Computed values

PBEsol gives tellurium on the selenium site (next to 1 In and 3 Sn) in Sn3In3Se8 in R-3m (1 in 16) an electronic DOS in a window of about ±0.4 eV centered on the Fermi energy of 0.401 states/eV per atom.
TASK gives SrHN(010) surface in Pnma (9.7 Å film) an ionisation energy of 2.2 eV.
PBEsol gives OsCs2O2Cl4(100) surface in I4/mmm (14.4 Å film) an electron affinity of 4.4 eV.
MACE-MPA-0 (machine-learned potential) gives Sn5GaFe8Ge2 in I4/mmm a formation enthalpy of 0.2 eV per atom.